Calculations on V₃Cr(010) surface in Immm (8.3 Å thick) with PBEsol yield a vacuum work function of 4.83 eV.

With mBEEF, we obtain for the (110) surface of GaSn2Bi in I-42d (4.5 Å film) (remark: doubtful) a vacuum work function of 4.29 eV.